Simulation summary

Hg3S2Se (space group P3m1), at 4 GPa | PET-OMAD-S (machine-learned potential) | V/N: 24.8 A^3/atom
pyrite-type palladium disulfide | PBE (remark: doubtful: it includes the strain energy of another functional's geometry) | ΔE (vs. Pbca phase): 33.26 meV/atom
Mg2HgPAs (space group P3m1, No. 156) | PBE | density ρ: 5.522 g/cm3 | mean nearest-neighbour (NN) spacing: 2.701 Å | unit-cell edge length a: 4.233 Å | length of lattice vector c: 6.881 Å | average distance from the Hg site to its 4 nearest neighbors: 2.716 Å
hexagonal nickel(II) sulfide, uniaxially strained by -1% along [1-100] | PBEsol (remark: doubtful) | mean Fermi speed: 3.514 10⁵ m/s